Relaxed structures from a DFT study of CO2 adsorbed on Ge(100)-(2×1), with one OH and one H on each dimer, and every OH on the same side of the row

They can include metastable forms and reference structures, such as a clean host or a free molecule. Learned potentials proposed many of the starting structures, and made any amorphous part.

A slab (CGe56H24O6), relaxed in r2SCAN+rVV10 with the first 32 atoms held:
87
Lattice="11.3135 0 0 0 11.3135 0 0 0 28" pbc="T T F"
H 3.679 0.85 5.012
H 9.329 0.845 5
H 4.81 1.982 5.005
H 10.466 1.981 5.005
H 0.845 3.673 5
H 6.507 3.678 5.011
H 1.98 4.81 5.005
H 7.639 4.811 5.005
H 3.673 6.502 5
H 9.335 6.507 5.012
H 4.809 7.638 5.005
H 10.467 7.639 5.005
H 0.85 9.335 5.012
H 6.502 9.33 5
H 1.982 10.467 5.005
H 7.637 10.466 5.005
Ge 2.828 0 5.94
Ge 8.485 0 5.94
Ge 0 2.828 5.94
Ge 5.657 2.828 5.94
Ge 2.828 5.657 5.94
Ge 8.485 5.657 5.94
Ge 0 8.485 5.94
Ge 5.657 8.485 5.94
Ge 1.414 1.414 7.354
Ge 7.071 1.414 7.354
Ge 4.243 4.243 7.354
Ge 9.899 4.243 7.354
Ge 1.414 7.071 7.354
Ge 7.071 7.071 7.354
Ge 4.243 9.899 7.354
Ge 9.899 9.899 7.354
Ge 11.291 0.019 8.762
Ge 8.502 2.801 8.758
Ge 2.809 2.85 8.761
Ge 0.026 5.64 8.758
Ge 5.634 5.677 8.76
Ge 2.84 8.463 8.761
Ge 8.465 8.508 8.761
Ge 5.681 11.3 8.761
Ge 4.251 1.425 10.095
Ge 7.064 4.232 10.086
Ge 9.913 7.082 10.088
Ge 1.405 9.895 10.098
Ge 1.417 4.246 10.25
Ge 4.232 7.067 10.246
Ge 7.075 9.906 10.25
Ge 9.893 1.407 10.252
Ge 8.515 5.629 11.42
Ge 2.85 11.297 11.44
Ge 5.654 2.839 11.486
Ge 11.302 8.496 11.492
Ge 0 2.825 11.691
Ge 2.823 5.66 11.72
Ge 5.65 8.488 11.682
Ge 8.484 11.312 11.728
Ge 7.158 6.985 12.914
Ge 1.491 1.326 12.957
Ge 6.996 1.488 13.027
Ge 9.836 4.309 13.005
Ge 1.336 7.147 13.026
Ge 4.176 9.963 13.01
Ge 4.303 4.183 13.053
Ge 9.955 9.832 13.071
Ge 3.339 2.276 14.248
Ge 6.238 5.155 14.225
Ge 8.986 7.905 14.243
Ge 5.132 0.513 14.272
Ge 7.98 3.345 14.273
Ge 10.796 6.162 14.28
Ge 2.327 8.996 14.283
Ge 0.572 10.785 14.261
H 5.473 0.146 15.726
H 8.345 3.007 15.727
H 11.147 5.787 15.727
H 2.698 8.642 15.73
O 0.322 0.045 15.947
O 2.876 2.766 15.913
O 6.009 5.898 15.857
O 8.401 8.299 15.902
O 8.623 11.215 16.142
H 10.698 0.05 16.171
H 7.715 7.668 16.165
H 2.224 2.153 16.276
H 5.54 5.32 16.469
C 7.915 10.708 16.917
O 7.2 10.263 17.71

A slab (CGe56H24O6), relaxed in r2SCAN+rVV10 with the first 32 atoms held:
87
Lattice="11.3135 0 0 0 11.3135 0 0 0 28" pbc="T T F"
H 3.679 0.85 5.012
H 9.329 0.845 5
H 4.81 1.982 5.005
H 10.466 1.981 5.005
H 0.845 3.673 5
H 6.507 3.678 5.011
H 1.98 4.81 5.005
H 7.639 4.811 5.005
H 3.673 6.502 5
H 9.335 6.507 5.012
H 4.809 7.638 5.005
H 10.467 7.639 5.005
H 0.85 9.335 5.012
H 6.502 9.33 5
H 1.982 10.467 5.005
H 7.637 10.466 5.005
Ge 2.828 0 5.94
Ge 8.485 0 5.94
Ge 0 2.828 5.94
Ge 5.657 2.828 5.94
Ge 2.828 5.657 5.94
Ge 8.485 5.657 5.94
Ge 0 8.485 5.94
Ge 5.657 8.485 5.94
Ge 1.414 1.414 7.354
Ge 7.071 1.414 7.354
Ge 4.243 4.243 7.354
Ge 9.899 4.243 7.354
Ge 1.414 7.071 7.354
Ge 7.071 7.071 7.354
Ge 4.243 9.899 7.354
Ge 9.899 9.899 7.354
Ge 11.293 0.021 8.759
Ge 2.806 2.849 8.759
Ge 8.508 2.812 8.759
Ge 0.015 5.635 8.76
Ge 5.637 5.68 8.76
Ge 2.852 8.47 8.761
Ge 8.462 8.505 8.761
Ge 5.673 11.289 8.76
Ge 4.236 1.409 10.089
Ge 7.08 4.253 10.091
Ge 9.893 7.067 10.094
Ge 1.422 9.91 10.092
Ge 9.899 1.415 10.248
Ge 1.407 4.239 10.247
Ge 4.25 7.079 10.25
Ge 7.06 9.89 10.251
Ge 5.678 2.81 11.433
Ge 0.019 8.472 11.439
Ge 2.826 0.008 11.481
Ge 8.477 5.668 11.484
Ge 11.309 2.826 11.713
Ge 2.827 5.66 11.684
Ge 5.654 8.486 11.732
Ge 8.477 11.311 11.69
Ge 4.324 4.165 12.942
Ge 1.476 1.352 13.042
Ge 7.001 1.48 13.007
Ge 9.819 4.308 13.012
Ge 1.356 7.144 13.004
Ge 9.977 9.822 12.957
Ge 4.162 9.976 13.028
Ge 7.138 7.007 13.062
Ge 3.398 2.321 14.232
Ge 6.172 5.091 14.245
Ge 9.082 7.954 14.243
Ge 0.515 10.763 14.248
Ge 5.144 0.518 14.275
Ge 7.967 3.332 14.276
Ge 10.823 6.152 14.26
Ge 2.305 9 14.282
O 5.667 8.528 15.623
H 5.508 0.188 15.731
H 8.328 2.964 15.723
H 11.177 5.811 15.719
H 2.648 8.628 15.732
O 3.127 3.022 15.875
O 5.672 5.536 15.917
O 8.831 8.604 15.917
O 0.036 11.255 15.908
H 5.008 4.915 16.245
H 10.666 10.662 16.246
H 2.639 2.425 16.452
H 8.841 7.907 16.582
C 6.064 8.211 16.668
O 6.451 7.922 17.722

A slab (CGe56H24O6), relaxed in r2SCAN+rVV10 with the first 32 atoms held:
87
Lattice="11.3135 0 0 0 11.3135 0 0 0 28" pbc="T T F"
H 3.679 0.85 5.012
H 9.329 0.845 5
H 4.81 1.982 5.005
H 10.466 1.981 5.005
H 0.845 3.673 5
H 6.507 3.678 5.011
H 1.98 4.81 5.005
H 7.639 4.811 5.005
H 3.673 6.502 5
H 9.335 6.507 5.012
H 4.809 7.638 5.005
H 10.467 7.639 5.005
H 0.85 9.335 5.012
H 6.502 9.33 5
H 1.982 10.467 5.005
H 7.637 10.466 5.005
Ge 2.828 0 5.94
Ge 8.485 0 5.94
Ge 0 2.828 5.94
Ge 5.657 2.828 5.94
Ge 2.828 5.657 5.94
Ge 8.485 5.657 5.94
Ge 0 8.485 5.94
Ge 5.657 8.485 5.94
Ge 1.414 1.414 7.354
Ge 7.071 1.414 7.354
Ge 4.243 4.243 7.354
Ge 9.899 4.243 7.354
Ge 1.414 7.071 7.354
Ge 7.071 7.071 7.354
Ge 4.243 9.899 7.354
Ge 9.899 9.899 7.354
Ge 11.291 0.019 8.762
Ge 8.502 2.801 8.758
Ge 2.809 2.851 8.761
Ge 0.026 5.641 8.758
Ge 5.634 5.677 8.76
Ge 2.84 8.463 8.761
Ge 8.465 8.508 8.761
Ge 5.681 11.3 8.761
Ge 4.251 1.425 10.095
Ge 7.065 4.232 10.086
Ge 9.913 7.082 10.088
Ge 1.405 9.895 10.098
Ge 1.417 4.246 10.25
Ge 4.232 7.067 10.247
Ge 7.075 9.906 10.25
Ge 9.893 1.407 10.252
Ge 8.516 5.629 11.42
Ge 2.85 11.297 11.44
Ge 5.654 2.839 11.486
Ge 11.302 8.496 11.492
Ge 0 2.825 11.691
Ge 2.823 5.66 11.72
Ge 5.65 8.488 11.682
Ge 8.484 11.312 11.728
Ge 7.158 6.985 12.914
Ge 1.491 1.326 12.957
Ge 6.996 1.488 13.027
Ge 9.837 4.309 13.005
Ge 1.336 7.148 13.026
Ge 4.176 9.964 13.01
Ge 4.304 4.183 13.053
Ge 9.955 9.832 13.072
Ge 3.34 2.276 14.248
Ge 6.238 5.155 14.225
Ge 8.986 7.905 14.244
Ge 5.132 0.513 14.272
Ge 7.98 3.345 14.273
Ge 10.796 6.162 14.28
Ge 2.327 8.997 14.283
Ge 0.572 10.786 14.261
H 5.475 0.146 15.726
H 8.345 3.007 15.727
H 11.148 5.787 15.728
H 2.699 8.642 15.73
O 0.323 0.049 15.946
O 2.876 2.766 15.913
O 6.009 5.898 15.857
O 8.402 8.299 15.903
H 10.699 0.045 16.174
H 7.716 7.669 16.166
O 8.626 11.214 16.152
H 2.223 2.154 16.275
H 5.54 5.32 16.469
C 7.918 10.706 16.927
O 7.203 10.261 17.718

A slab (CGe56H24O6), relaxed in r2SCAN+rVV10 with the first 32 atoms held:
87
Lattice="11.3135 0 0 0 11.3135 0 0 0 28" pbc="T T F"
H 3.679 0.85 5.012
H 9.329 0.845 5
H 4.81 1.982 5.005
H 10.466 1.981 5.005
H 0.845 3.673 5
H 6.507 3.678 5.011
H 1.98 4.81 5.005
H 7.639 4.811 5.005
H 3.673 6.502 5
H 9.335 6.507 5.012
H 4.809 7.638 5.005
H 10.467 7.639 5.005
H 0.85 9.335 5.012
H 6.502 9.33 5
H 1.982 10.467 5.005
H 7.637 10.466 5.005
Ge 2.828 0 5.94
Ge 8.485 0 5.94
Ge 0 2.828 5.94
Ge 5.657 2.828 5.94
Ge 2.828 5.657 5.94
Ge 8.485 5.657 5.94
Ge 0 8.485 5.94
Ge 5.657 8.485 5.94
Ge 1.414 1.414 7.354
Ge 7.071 1.414 7.354
Ge 4.243 4.243 7.354
Ge 9.899 4.243 7.354
Ge 1.414 7.071 7.354
Ge 7.071 7.071 7.354
Ge 4.243 9.899 7.354
Ge 9.899 9.899 7.354
Ge 11.294 0.02 8.767
Ge 2.808 2.85 8.759
Ge 8.513 2.802 8.754
Ge 0.02 5.639 8.758
Ge 5.632 5.683 8.763
Ge 2.837 8.478 8.765
Ge 8.464 8.504 8.762
Ge 5.68 11.285 8.754
Ge 4.236 1.396 10.076
Ge 7.082 4.241 10.073
Ge 9.91 7.08 10.094
Ge 1.408 9.907 10.12
Ge 1.413 4.247 10.244
Ge 4.231 7.085 10.249
Ge 9.898 1.412 10.257
Ge 7.066 9.892 10.252
Ge 5.677 2.797 11.413
Ge 8.498 5.651 11.441
Ge 2.841 0.003 11.486
Ge -0.001 8.482 11.493
Ge 0.006 2.835 11.704
Ge 2.809 5.678 11.699
Ge 5.635 8.498 11.716
Ge 8.484 11.297 11.707
Ge 4.33 4.166 12.913
Ge 1.491 1.365 13.023
Ge 6.987 1.463 12.995
Ge 9.847 4.331 13.003
Ge 7.144 7.002 12.971
Ge 9.955 9.825 13.042
Ge 1.337 7.15 13.056
Ge 4.162 9.977 13.059
Ge 6.272 5.031 14.115
Ge 3.394 2.354 14.235
Ge 8.023 3.285 14.239
Ge 5.14 0.531 14.307
Ge 10.782 6.18 14.31
Ge 8.973 7.938 14.28
Ge 2.308 9.006 14.323
Ge 0.542 10.796 14.259
H 8.319 2.979 15.712
H 11.143 5.782 15.749
H 5.526 0.19 15.753
O 3.041 3.139 15.838
H 2.647 8.668 15.775
O 0.167 0.117 15.901
O 5.714 5.293 15.856
O 5.226 7.496 15.908
O 8.414 8.387 15.92
C 4.899 6.337 16.039
H 7.482 8.14 16.035
H 3.573 5.003 16.331
H 2.497 2.583 16.408
O 3.66 5.978 16.384
H 10.946 10.814 16.414
